DFT results

intermetallic Sc₄Cu₂GaAl (R-3m), substitutional Zn impurity at the Al site (ZnAl), sublattice concentration 1/4; hybrid DFT (HSE06); substitution energy E_sub: 0.32 eV
intermetallic CrPt₆Ga (P4/mmm), substitutional Pb impurity at the Ga site (PbGa), sublattice concentration 1/4; DFT (PBEsol); substitution energy E_sub: 1.80 eV
rocksalt hafnium(III) nitride, substitutional Zr impurity at the Hf site (ZrHf), sublattice concentration 1/27; DFT (PBEsol); substitution energy E_sub: -0.15 eV
Sr4TiCoO8 (Cmmm), S substituting for O (next to 1 Co), 1 in 16; DFT (PBEsol); substitution energy E_sub: 2.36 eV